crystal, symmetry, functional, result
Be15MgS16, I-43m, r2SCAN, D_calc 2.34 g cm⁻³; formation energy with respect to competing phases 24 meV/atom
ThCa2Ba3Si3, P4/nmm, PBE, D_calc 4.49 g cm⁻³; formation energy with respect to competing phases 77 meV/atom; E_coh 3.64 eV per atom; total DOS at the Fermi energy 0.52 per eV per atom